[RPBE-D3//r2SCAN+rVV10] Ta(NMe2)5 adsorbed on fluorinated anatase TiO2(101), with 5.2 terminal F and 5.2 bridging F per nm², adsorbed as the whole molecule, 0.86 per square nanometre (remark: not checked against measurements; the gap nearly closes, so it's sensitive to the cell and method): binding energy to the surface (negative if bound) = -1.53 eV
[optB88-vdW//rev-vdW-DF2] Al/Ru-terminated RuAl(110) surface with adsorbed Al(N(CH3)2)2Cl (remark: the same calculation in rev-vdW-DF2 missed its lab check): ΔE_ads (negative for stable adsorption) = -2.98 eV, formation energy referenced to solid Al and gas-phase CH4, NH3, HCl and H2 = -1.12 eV
[r2SCAN+rVV10//rev-vdW-DF2] CH3CHNCH3 on Al-terminated NiAl(100) (remark: the same calculation in rev-vdW-DF2 missed its lab check): ΔE_ads (negative for stable adsorption) = -2.66 eV, energy of formation from CH4(g), NH3(g) and H2(g) = 1.25 eV
[rev-vdW-DF2//r2SCAN+rVV10] ZrCl4 adsorbed on GaN(10-10) with one NH2 on each top Ga and one H on each top N, adsorbed as the whole molecule, 1.01 per square nanometre (remark: not checked against measurements): binding energy to the surface (negative if bound) = -2.00 eV
[RPBE//rev-vdW-DF2] N2H4 on the Ru(10-15) surface at a 2,4-dimethylpentadienyl precoverage of 1.2 nm⁻², 1.69 nm² cell, dmpd: 2,4-dimethylpentadienyl (remark: the same calculation in rev-vdW-DF2 missed its lab check on clean surfaces): ΔE_ads (negative for stable adsorption) = -0.82 eV
[RPBE//rev-vdW-DF2] atomic I adsorbed on Al-terminated θ-CuAl2(001) precovered with 19.2 H per nm², 1.46 nm² cell (remark: the same calculation in rev-vdW-DF2 missed its lab check on clean surfaces; the layer rearranges into a higher form than its reference, and a lower one may exist): ΔE_ads (negative for stable adsorption) = -1.84 eV, ΔΔE_ads vs. clean surface (positive = weaker binding) = 0.55 eV
[optB88-vdW//rev-vdW-DF2] Pt(CH3)2(CO)2 adsorbed on Si-terminated PtSi(011) (axes b < a < c) precovered with 3.8 CH3 per nm², surface cell area 1.58 nm² (remark: the same calculation in rev-vdW-DF2 missed its lab check on clean surfaces): ΔE_ads (negative for stable adsorption) = -1.39 eV
[r2SCAN+rVV10//rev-vdW-DF2] CH3_ad on the Si termination of tetragonal MoSi2(112) already bearing O adatoms at an areal density of 12.1 nm⁻², surface cell area 1.24 nm² (remark: the same calculation in rev-vdW-DF2 missed its lab check on clean surfaces; the surface itself rearranges; the layer rearranges into a higher form than its reference, and a lower one may exist; the layer has a lower arrangement that the search missed; may include a further rebuilding of the surface): ΔE_ads (negative for stable adsorption) = -3.28 eV, ΔΔE_ads vs. clean surface (positive = weaker binding) = -0.48 eV
[HSE06-D3//r2SCAN+rVV10] CO adsorbed at the bare (001) face of monoclinic ZrO2, adsorbed as the whole molecule, 0.93 per square nanometre (remark: the surface is metastable, as it has a lower form; a bond of the surface opens): binding energy to the surface (negative if bound) = -1.48 eV
[RPBE//rev-vdW-DF2] SiH3N(CH3)2 on Ni-terminated δ-Ni2Si(100) (b < a < c setting) with 2.9 PF3 nm⁻² preadsorbed, surface cell area 1.05 nm² (remark: the same calculation in rev-vdW-DF2 missed its lab check on clean surfaces; the layer rearranges into a higher form than its reference, and a lower one may exist; an adsorbed state may be short-lived; it may split as it lands): ΔE_ads (negative for stable adsorption) = -0.49 eV, ΔΔE_ads vs. clean surface (positive = weaker binding) = 0.65 eV
[rev-vdW-DF2] WO2 adsorbed on Si-terminated tetragonal WSi2(112) precovered with 12.1 O per nm², 1.24 nm² cell (remark: this method missed its lab check on clean surfaces; the surface itself rearranges; the layer rearranges into a higher form than its reference, and a lower one may exist; an adsorbed state may be short-lived; may include a further rebuilding of the surface): ΔE_ads (negative for stable adsorption) = -4.89 eV
[RPBE-D3//r2SCAN+rVV10] aniline adsorbed on amorphous Ta2O5 with 4.7 OH per nm², coverage 0.79 per nm², intact (remark: not checked against measurements; one small patch, and a learned potential made the glass; the surface is metastable, as it has a lower form): binding energy to the surface (negative if bound) = -1.25 eV
[optB88-vdW//rev-vdW-DF2] adsorbed SiH4 on the mixed Ru/Si-terminated (110) surface of CsCl-type RuSi with a precoverage of 13.4 O atoms per nm², surface cell area 0.97 nm² (remark: the same calculation in rev-vdW-DF2 missed its lab check on clean surfaces; the surface itself rearranges; the layer rearranges into a lower form than its reference; it may split as it lands; may include a further rebuilding of the surface): ΔE_ads (negative for stable adsorption) = -0.31 eV
[r2SCAN+rVV10//rev-vdW-DF2] Rh(C2H4)2(acac) adsorbed on Rh(211) precovered with 1.7 acac per nm², 1.78 nm² cell, acac: acetylacetonate (remark: the same calculation in rev-vdW-DF2 missed its lab check on clean surfaces; the slab's lower magnetic state isn't used): ΔE_ads (negative for stable adsorption) = -2.01 eV
[rev-vdW-DF2] IrCl(CO)3 adsorbed on Si-terminated IrSi(011) (axes b < a < c) precovered with 3.8 N(CH3)2 per nm², 1.57 nm² cell (remark: this method missed its lab check on clean surfaces; it may split as it lands): ΔE_ads (negative for stable adsorption) = -2.30 eV
[r2SCAN+rVV10//rev-vdW-DF2] SiHCl3/iPr-dad-covered CoSi2(111) (Si-terminated, 0.7 iPr-dad/nm²), 1.49 nm² cell, iPr-dad: 1,4-diisopropyl-1,4-diazabutadiene (remark: the same calculation in rev-vdW-DF2 missed its lab check on clean surfaces): ΔE_ads (negative for stable adsorption) = -0.50 eV